A Zn atom (bonded to 4 O; 2.31 Å from the defect) at an O vacancy holding one H (charge +1; as H on metal; the missing O was bonded to 4 Zn; nearest metals Zn at 1.9 Å, Zn at 2.0 Å, Zn at 2.2 Å, Zn at 2.3 Å and Zn at 2.7 Å) in amorphous In-Zn oxide (In:Zn = 1:5) was studied in r²SCAN (remark: not checked against measurements; a learned potential made the glass; without the cell's charged background, about 0.2 eV higher per unit of positive charge; with the core hole its sign may differ), where its Zn 1s XPS binding energy shift (initial-state approximation) referenced to the mean of all Zn sites in the defect-free film equals 0.41 eV and its initial-state chemical shift of the Zn 1s XPS binding energy from the same atom's defect-free value equals 0.47 eV.
A Zn atom (neighbours O at 1.89, 1.95 and 2.09 Å; H at 1.61 Å; nearest metal Zn at 2.89 Å; 1.61 Å from the defect) at interstitial H (charge -1; as H on metal; nearest metals Zn at 1.6 Å, Zn at 1.6 Å, Ga at 3.0 Å, Zn at 3.5 Å and Zn at 3.6 Å) in amorphous Ga-Zn-O with Ga:Zn = 1:2 was studied in r²SCAN (remark: not checked against measurements; a learned potential made the glass; usually not the lowest form at this charge; includes a lasting rearrangement of the glass; without the cell's charged background, about 0.2 eV higher per unit of positive charge; with the core hole its sign may differ), where its Zn 1s XPS binding energy shift (initial-state approximation) referenced to the mean of all Zn sites in the defect-free film equals 0.38 eV and its initial-state chemical shift of the Zn 1s XPS binding energy from the same atom's defect-free value equals -0.10 eV.
Within r²SCAN, a Zn atom (bonded to 4 O; 2.79 Å from the defect) at interstitial H (charge -1; as a hydroxyl; nearest metals Zn at 2.4 Å, Ga at 2.6 Å, Zn at 2.6 Å, Ga at 2.7 Å and Zn at 2.8 Å) in amorphous In-Ga-Zn-O (In:Ga:Zn = 1:1:4) (remark: not checked against measurements; a learned potential made the glass; the structure isn't a minimum in HSE06; it may ionize in a larger cell; metals trap two of the electrons, and in HSE06 such forms are almost never as stable as charge +1; includes a lasting rearrangement of the glass; without the cell's charged background, about 0.2 eV higher per unit of positive charge; with the core hole its sign may differ) is found to have a Zn 1s XPS binding energy shift (initial-state approximation) referenced to the mean of all Zn sites in the defect-free film of 0.16 eV and an initial-state chemical shift of the Zn 1s XPS binding energy from the same atom's defect-free value of 0.02 eV.
Within r²SCAN, a Zn atom (bonded to 5 O; 2.66 Å from the defect) at an O vacancy (charge 0; the missing O was bonded to 2 In and 2 Zn; nearest metals In at 1.4 Å, Zn at 1.7 Å, In at 2.6 Å, Zn at 2.7 Å and Zn at 3.0 Å) in amorphous In-Zn-O with In:Zn = 1:1 (remark: not checked against measurements; a learned potential made the glass; it may ionize in a larger cell; with the core hole its sign may differ) is found to have a Zn 1s XPS binding energy shift (initial-state approximation) referenced to the mean of all Zn sites in the defect-free film of -0.05 eV and an initial-state chemical shift of the Zn 1s XPS binding energy from the same atom's defect-free value of 0.03 eV.
A Zn atom (bonded to 4 O; 3.26 Å from the defect) at an O vacancy (charge 0; the missing O was bonded to 4 Zn; nearest metals Zn at 1.5 Å, Zn at 1.8 Å, Zn at 1.9 Å, Zn at 2.5 Å and Zn at 3.3 Å) in amorphous Ga-Zn oxide (Ga:Zn = 1:5) was studied in r²SCAN (remark: not checked against measurements; a learned potential made the glass; with the core hole its sign may differ), where its Zn 1s XPS binding energy shift (initial-state approximation) referenced to the mean of all Zn sites in the defect-free film equals 0.20 eV and its initial-state chemical shift of the Zn 1s XPS binding energy from the same atom's defect-free value equals 0.04 eV.
Within r²SCAN, a Zn atom (neighbours O at 1.85, 1.92 and 1.95 Å; nearest metal Ga at 2.64 Å; 2.34 Å from the defect) at an O vacancy (charge +2; the missing O was bonded to 1 Ga and 3 Zn; nearest metals Ga at 2.1 Å, Zn at 2.2 Å, Zn at 2.3 Å, Zn at 2.4 Å and Zn at 3.7 Å) in amorphous Ga-Zn-O with Ga:Zn = 1:1 (remark: not checked against measurements; a learned potential made the glass; without the cell's charged background, about 0.2 eV higher per unit of positive charge; with the core hole its sign may differ) is found to have a Zn 1s XPS binding energy shift (initial-state approximation) referenced to the mean of all Zn sites in the defect-free film of 1.64 eV and an initial-state chemical shift of the Zn 1s XPS binding energy from the same atom's defect-free value of 1.34 eV.